Computed values

uncovered cubic TaN(100) in a distorted form, reaction Ru(chd)(CO)3 → C9H7O3Ru* + H* (by C-H scission, on the surface's metal atoms; Ru(chd)(CO)3 = tricarbonyl(1,3-cyclohexadiene)ruthenium), 1.54 nm² supercell by r2SCAN+rVV10 (remark: a structure isn't fully relaxed; other bonds change too; the ideal slab's distortion is peculiar to this cell) → Bader charge on the reacting C atom in the transition state -0.01 e, Bader charge on the reacting H atom in the transition state -0.28 e
Mo(110) surface covered by half a monolayer of oxygen on triply coordinated sites in a (2×1) pattern, reaction Hf(NMe2)4 → C8H23HfN4* + H* (by C-H scission, on the surface's metal atoms; Hf(NMe2)4 = tetrakis(dimethylamido)hafnium) at a full inhibitor layer of aniline (bound by aniline → C6H6N* + ½ H2; 3.9 per nm²), 1.82 nm² supercell by r2SCAN+rVV10 (remark: the inhibitors move aside, over an unknown barrier) → Bader charge on the reacting C atom in the transition state 0.60 e, Bader charge on the reacting H atom in the transition state -0.32 e
clean (111) surface of copper, reaction Ru(C6H6)(chd) → C12H13Ru* + H* (by C-H scission; Ru(C6H6)(chd) = (benzene)(1,3-cyclohexadiene)ruthenium), 0.88 nm² supercell by r2SCAN+rVV10 → Bader charge on the reacting C atom in the transition state -0.32 e, Bader charge on the reacting H atom in the transition state -0.12 e
clean (10$\bar{1}$0) surface of ruthenium, reaction Hf(NMe2)4 → C8H23HfN4* + H* (by C-H scission; Hf(NMe2)4 = tetrakis(dimethylamido)hafnium) at a full inhibitor layer of aniline (bound by aniline → C6H6N* + ½ H2; 3.3 per nm²), less one molecule per cell,, 0.92 nm² supercell by r2SCAN+rVV10 (remark: r2SCAN+rVV10's magnetism here may be an artefact) → Bader charge on the reacting C atom in the transition state 0.27 e, Bader charge on the reacting H atom in the transition state 0.01 e
bare W(110), reaction Hf(NEtMe)4 → C12H31HfN4* + H* (by C-H scission; Hf(NEtMe)4 = tetrakis(ethylmethylamido)hafnium) at a full inhibitor layer of butanethiol (bound by BuSH → C4H9S* + ½ H2; 6.1 per nm²), less one molecule per cell,, 1.48 nm² cell by r2SCAN+rVV10 (remark: the reference layer relaxed to a lower form) → Bader charge on the reacting C atom in the transition state -0.22 e, Bader charge on the reacting H atom in the transition state -0.21 e